Simulation summary

[PBEsol] ordered Si2Ge0.5Sn0.5C (Pm, #6), biaxial ε∥ = +1.5%, (100) plane: lattice parameter along the a axis = 5.973 Å, cell length b = 3.365 Å, cell parameter along the c axis = 6.508 Å, calculated density = 4.160 g cm⁻³, mean NN distance = 1.975 Å, shortest center-to-vertex distance in the Sn coordination polyhedron = 2.226 Å
[PET-OMat-S (machine-learned potential)] Al1 Nb1 Ru4 Ti2 (R-3m, #166) (remark: without LO-TO splitting): highest optical phonon frequency at Γ = 299 cm^-1